Calculated properties

TiMnFe₂ [P4/mmm] by PBEsol (remark: doubtful) => electron spin polarization in an energy window around EF 63.00 %
HfFePd6 [P4/mmm] by PBEsol (remark: not the ground state) => electron spin polarization in an energy window around EF -33.72 %, highest spin magnetic moment among all atomic sites 3.399 Bohr magnetons
Cd3MnS2Se2 [R-3m] by r²SCAN => electron spin polarization in an energy window around EF 71.36 %, highest spin magnetic moment among all atomic sites 4.375 Bohr magnetons
TiMoReSe₆ [P3m1] by HSE06 (remark: doubtful) => electron spin polarization in an energy window around EF 34.27 %
YbFeIn₅ [P4/mmm] by PBEsol (remark: not the ground state; 4f moments left out) => electron spin polarization in an energy window around EF -54.82 %, highest spin magnetic moment among all atomic sites 1.651 Bohr magnetons
Eu2Zn2GeSn [P-6m2] by PBEsol => electron spin polarization in an energy window around EF 88.77 %, G_VRH 37.19 GPa, E_VRH 89.76 GPa, elastic stiffness coefficient c11 133.5 GPa, elastic stiffness coefficient c12 33.73 GPa, elastic stiffness coefficient c13 38.67 GPa
Ni2Cu4Al [R3m], -2.4% biaxial strain in the (0001) plane by PBEsol (remark: doubtful) => electron spin polarization in an energy window around EF -18.34 %
TiCuAgF₈ [P3m1], under 8 GPa by r²SCAN => electron spin polarization in an energy window around EF -53.62 %